First-principles data

Compound, Symmetry, System, Functional, Remark, Defect formation energy [eV]
Ca3PdGa3Ge2, P31m, "neutral antisite Ge on the Pd sublattice, 54-atom host supercell, chemical potentials taken from the elemental phases", GGA-PBEsol, -, 0.82
K2CdAsH, P21/m, "neutral H monovacancy, 30-atom host supercell, chemical potentials taken from the elemental phases", GGA-PBEsol, doubtful: it relaxed to a cell whose proportions differ from the given one's by over 8%, 0.77
Hf3Co2Ni4Si6, C2/m, "neutral antisite Si on the Co sublattice, 45-atom host supercell, chemical potentials taken from the elemental phases", r2SCAN+rVV10, doubtful: it includes the strain energy of another functional's geometry, 1.58
SiAs, -, "neutral Si monovacancy (site 3 of 3) in a sheet, 36-atom supercell, As-rich conditions", DFT-LDA, doubtful: it includes the strain energy of another functional's geometry, 2.10
Sc2Co6B, Fm-3m, "neutral antisite Co on the Sc sublattice, 36-atom host supercell, chemical potentials taken from the elemental phases", SevenNet-l3i5 (machine-learned potential), -, 1.50
AgH2SO5, P-1, "neutral Ag monovacancy (site 2 of 2), 36-atom host supercell, chemical potentials taken from the elemental phases", r2SCAN+D3(BJ)-ATM, -, 1.98
CsB3H8, Cmcm, "neutral H interstitial, 72-atom host supercell, chemical potentials taken from the elemental phases", WC, doubtful: it includes the strain energy of another functional's geometry, 2.20
2H-WTe2, P63/mmc, "neutral W monovacancy, 24-atom supercell, Te-rich conditions", PET-MAD-S 1.6 (machine-learned potential), doubtful: it includes the strain energy of another functional's geometry, 2.04